Simulation summary

crystal  case  theory  remark  E$_{TS}$ − E$_{IS}$ without zero-point energy [eV]
bulkward diffusion of B at ε-TaN(10$\bar{1}$1) (N termination)  1.2 × 10¹⁴ B atoms/cm², migration from the most favorable site no deeper than 2.15 Å to the most favorable one 2.15–4.3 Å deep  BEEF-vdW on rescaled rev-vdW-DF2 geometries  not checked against measurements; metastable, as a structure with a displaced host atom lies over 1 eV lower; the saddle leads to a state with a displaced host atom; not the effective barrier, as the route passes a lower minimum that would trap the atom  2.86
inward diffusion of B at the stepped Ru(10-15) surface  1.0 B atoms/nm², from its most stable site up to 2.15 Å deep to that 2.15 to 4.3 Å deep  r²SCAN+rVV10 on rescaled rev-vdW-DF2 geometries  not checked against measurements; not the effective barrier, as the route passes a lower minimum that would trap the atom  2.48